InN (space group P63mc), Sb on N's site at the I2 stacking fault on (0001), charge 0
functional: HSE06 on r2SCAN geometries
remark: not checked against measurements
segregation energy (on the site nearest the fault plane, negative if bound): -0.222 eV

BN (space group F$\bar{4}$3m), Cd solute atom at an B lattice site, coherent TB on (111),, rotation-type twin, total supercell charge -1
functional: HSE06 on r2SCAN geometries
remark: not checked against measurements
segregation energy (on the site nearest the fault plane, negative if bound, from the side of the polar fault on which the guest's energy is lower): -0.209 eV
segregation energy (on the lowest site near the fault, negative if bound, from the side of the polar fault on which the guest's energy is lower): -0.312 eV

ZnSe (space group F$\bar{4}$3m), Cu solute atom at an Zn lattice site, coherent TB on (111),, rotation-type twin, total supercell charge -1
functional: PBEsol on r2SCAN geometries
remark: not checked against measurements
segregation energy (on the site nearest the fault plane, negative if bound, from the side of the polar fault on which the guest's energy is lower): 0.011 eV
segregation energy (on the lowest site near the fault, negative if bound, from the side of the polar fault on which the guest's energy is lower): 0.000 eV

RuAl (space group Pm-3m), Mn on Al's site at the top of the slip by [001] on (110)
functional: RPBE on r2SCAN geometries
remark: not checked against measurements; the reference site may not be converged; the straight path's top, though a path that relaxes sideways is lower
segregation energy (on the site nearest the fault plane, negative if bound): 0.646 eV
segregation energy (on the lowest site near the fault, negative if bound): -0.004 eV

Ir (space group Fm$\bar{3}$m), bismuth on the iridium sublattice at the γ$_{us}$ configuration for (111) slip by 1/6[11$\bar{2}$]
functional: PBEsol on r2SCAN geometries
remark: not checked against measurements
segregation energy (on the site nearest the fault plane, negative if bound): -0.553 eV

GaP (space group F$\bar{4}$3m), interstitial lithium at an intrinsic stacking fault on the (111) plane, charge state +1
functional: HSE06 on r2SCAN geometries (VASP)
remark: not checked against measurements; uncertain by about 0.005 eV from the potential step across the fault
segregation energy (on the lowest site in the fault, negative if bound, from the side of the polar fault on which the guest's energy is lower): 0.009 eV
segregation energy (on the lowest site near the fault, negative if bound, from the side of the polar fault on which the guest's energy is lower): -0.005 eV

Al in place of one Ti atom 1.3 Å below the Si-terminated C49-TiSi2(021) surface, axes a < c < b, Al relaxes off the site
functional: rev-vdW-DF2
remark: this method missed its lab check on pure metals; the real surface would probably be partly covered by its own adatoms; reference state: metastable, as a structure with a displaced host atom lies lower
segregation energy (from the like site 4.5 Å deep, negative if this site is favored): -1.21 eV

GaN (space group F$\bar{4}$3m), substitutional Sc on the Ga site at the (111) intrinsic stacking fault, charge state 0
functional: HSE06 on r2SCAN geometries
remark: not checked against measurements
segregation energy (on the site nearest the fault plane, negative if bound): -0.089 eV

Ge (space group Fd$\bar{3}$m), Ga solute atom at an Ge lattice site, coherent TB on (111),, charge state -1
functional: PBEsol on rescaled r2SCAN geometries (VASP)
remark: not checked against measurements
segregation energy (on the site nearest the fault plane, negative if bound): 0.017 eV
segregation energy (on the lowest site near the fault, negative if bound): 0.000 eV

ScAl$_{3}$ (space group Pm$\bar{3}$m), Sc vacancy at the (111) coherent twin boundary, reflection twin
functional: RPBE on rescaled r2SCAN geometries (VASP)
remark: not checked against measurements; the reference site may not be converged
segregation energy (on the site nearest the fault plane, negative if bound): -0.083 eV
segregation energy (on the lowest site near the fault, negative if bound): -0.122 eV

Cu (space group Fm-3m), Al on Cu's site at the intrinsic stacking fault on (111)
functional: RPBE on r2SCAN geometries
remark: not checked against measurements
segregation energy (on the site nearest the fault plane, negative if bound): -0.047 eV

Au (space group Fm$\bar{3}$m), substitutional Y on the Au site at the (111) intrinsic stacking fault
functional: RPBE on rescaled r2SCAN geometries (VASP)
remark: not checked against measurements
segregation energy (on the site nearest the fault plane, negative if bound): -0.028 eV

Pt (space group Fm$\bar{3}$m), Se solute atom at an Pt lattice site, coherent TB on (111),
functional: PBEsol on r2SCAN geometries
remark: not checked against measurements; a lower structure may be missing
segregation energy (on the site nearest the fault plane, negative if bound): -0.095 eV

Sc-terminated ScSi(010) surface with one Sc atom at 2.6 Å depth replaced by W, axes c < a < b
functional: r2SCAN+rVV10 on rescaled rev-vdW-DF2 geometries
remark: the same calculation in rev-vdW-DF2 missed its lab check on pure metals; run without spin, though it may be magnetic; reference state: run without spin, though it may be magnetic
segregation energy (from the like site 4.8 Å deep, negative if this site is favored): 0.20 eV

ZnO (space group P6$_{3}$mc), He_i at the (10$\bar{1}$0) IDB*, charge state 0
functional: HSE06 on r2SCAN geometries
remark: not checked against measurements
segregation energy (on the lowest site in the fault, negative if bound): -0.281 eV

Al (space group Fm$\bar{3}$m), Ga solute atom at an Al lattice site, coherent TB on (111),
functional: PBEsol on rescaled r2SCAN geometries (VASP)
remark: not checked against measurements
segregation energy (on the site nearest the fault plane, negative if bound): -0.029 eV

MnP-type RhSi(011) slab with one Mo-for-Si substitution 1.4 Å from its Si-terminated surface, cell edges b₀ < a₀ < c₀
functional: r2SCAN+rVV10 on rescaled rev-vdW-DF2 geometries
remark: the same calculation in rev-vdW-DF2 missed its lab check on pure metals; a whole plane shifted sideways, so it may depend on the slab's size; reference state: a whole plane shifted sideways, so it may depend on the slab's size
segregation energy (from the like site 4.2 Å deep, negative if this site is favored): -0.19 eV

SiC (space group F$\bar{4}$3m), Si-site Pb at the (111) ESF, charge state 0
functional: r²SCAN
remark: not checked against measurements
segregation energy (on the site nearest the fault plane, negative if bound): 0.047 eV
segregation energy (on the lowest site near the fault, negative if bound): -0.049 eV
change in the fault energy per 1% of sites (estimated for a dilute random solution): 2.1 mJ/m²

ZrSi$_{2}$(021) slab with one Ge atom substituted at the Zr site 1.1 Å below its Si-terminated surface, axes c < a < b, Ge relaxes off the site
functional: RPBE on rescaled rev-vdW-DF2 geometries
remark: the same calculation in rev-vdW-DF2 missed its lab check on pure metals; metastable, as a structure with a displaced host atom lies lower; reference state: metastable, as a structure with a displaced host atom lies lower
segregation energy (from the like site 4.6 Å deep, negative if this site is favored): -1.12 eV

Al in place of one Ti atom 1.1 Å below the Si/Ti-terminated Ti5Si3(0001) surface
functional: BEEF-vdW on rescaled rev-vdW-DF2 geometries
remark: the same calculation in rev-vdW-DF2 missed its lab check on pure metals; reference state: not fully relaxed
segregation energy (from the like site 3.8 Å deep, negative if this site is favored): 0.03 eV

W (space group Im$\bar{3}$m), silicon on the tungsten sublattice at the γ$_{us}$ configuration for (112) slip by 1/2[11$\bar{1}$]
functional: RPBE on r2SCAN geometries
remark: not checked against measurements
segregation energy (on the site nearest the fault plane, negative if bound): -1.116 eV

GaAs (space group F$\bar{4}$3m), Ga-site Si at the (111) ESF, charge state +1
functional: PBEsol on rescaled r2SCAN geometries (VASP)
remark: not checked against measurements; uncertain by about 0.005 eV from the potential step across the fault
segregation energy (on the site nearest the fault plane, negative if bound, from the side of the polar fault on which the guest's energy is lower): -0.017 eV

Hf (space group P63/mmc), In on Hf's site at the I2 stacking fault on (0001)
functional: RPBE on r2SCAN geometries
remark: not checked against measurements
segregation energy (on the site nearest the fault plane, negative if bound): -0.363 eV

one W atom filling a single Si vacancy 0.6 Å beneath the Co/Si-terminated (100) facet of CoSi
functional: BEEF-vdW on rescaled rev-vdW-DF2 geometries
remark: the same calculation in rev-vdW-DF2 missed its lab check on pure metals
segregation energy (from the like site 4.4 Å deep, negative if this site is favored): -0.38 eV

Zr (space group P6$_{3}$/mmc), substitutional Li solute on the Zr site at the (0001) deformation fault (I2)
functional: RPBE on r2SCAN geometries
remark: not checked against measurements
segregation energy (on the site nearest the fault plane, negative if bound): 0.018 eV
segregation energy (on the lowest site near the fault, negative if bound): -0.071 eV

Rh (space group Fm$\bar{3}$m), Au solute atom at an Rh lattice site, coherent TB on (111),
functional: RPBE on r2SCAN geometries
remark: not checked against measurements
segregation energy (on the site nearest the fault plane, negative if bound): -0.018 eV

BP (space group F$\bar{4}$3m), Sb solute atom at an P lattice site, coherent TB on (111),, rotation-type twin, total supercell charge 0
functional: PBEsol on rescaled r2SCAN geometries (VASP)
remark: not checked against measurements
segregation energy (on the site nearest the fault plane, negative if bound): -0.121 eV

one nitrogen atom replacing aluminum in the uppermost plane of the aluminum-terminated (001) face of theta-CuAl$_{2}$, relaxed N position: off-site
functional: BEEF-vdW on rescaled rev-vdW-DF2 geometries
remark: the same calculation in rev-vdW-DF2 missed its lab check on pure metals; reference state: metastable, as a structure with a displaced host atom lies lower
segregation energy (from the like site 4.7 Å deep, negative if this site is favored): -0.54 eV

Nb (space group Im$\bar{3}$m), Al solute atom at an Nb lattice site, coherent TB on (112),, with an in-plane translation away from the ideal structure
functional: RPBE on r2SCAN geometries
remark: not checked against measurements; the reference site may not be converged
segregation energy (on the site nearest the fault plane, negative if bound): -0.097 eV

InSb (space group F$\bar{4}$3m), substitutional P on the Sb site at the (111) intrinsic stacking fault, charge state 0
functional: r2SCAN (VASP)
remark: not checked against measurements
segregation energy (on the site nearest the fault plane, negative if bound): 0.015 eV
segregation energy (on the lowest site near the fault, negative if bound): 0.009 eV

ZnTe (space group F$\bar{4}$3m), Na solute atom at an Zn lattice site, coherent TB on (111),, rotation-type twin, total supercell charge -1
functional: r²SCAN
remark: not checked against measurements
segregation energy (on the site nearest the fault plane, negative if bound, from the side of the polar fault on which the guest's energy is lower): -0.021 eV
segregation energy (on the lowest site near the fault, negative if bound, from the side of the polar fault on which the guest's energy is lower): -0.026 eV

Ta (space group Im-3m), Ni on Ta's site at the coherent twin boundary on (112), after sliding sideways from the ideal structure
functional: RPBE on r2SCAN geometries
remark: not checked against measurements
segregation energy (on the site nearest the fault plane, negative if bound): 0.005 eV